{"compound": "ordered Ga₀.₈₇₅Al₀.₁₂₅As", "space_group": "F-43m", "system": "interstitial H", "method": "HSE06", "charge-state transition level (-1/+1) referenced to the VBM [eV]": 0.87, "charge-state transition level (-1/+1) under the CBM [eV]": 0.59}